According to r²SCAN, Ba3Zn2NiO6 (C2, no. 5) has a magnetic moment per atom of 0.17 Bohr magnetons per atom.
At the HSE06 level, the (110) surface plane of Fe5Pt2PdNi2 (Pmmm, no. 47) (thickness t = 6.4 Å) (remark: doubtful: the cells may be in different spin or electronic states, so their differences needn't come from the stated change) shows a magnetic moment per atom of 1.94 Bohr magnetons per atom.
At the GGA-PBEsol level, the (100) surface of Cr2B (I4/mcm) (5.1 Å film) shows a magnetic moment per atom of 0.45 Bohr magnetons per atom.
At the HISS level, Mg2NiCoSb2 (Ibam, no. 72) shows a magnetic moment per atom of 0.31 Bohr magnetons per atom.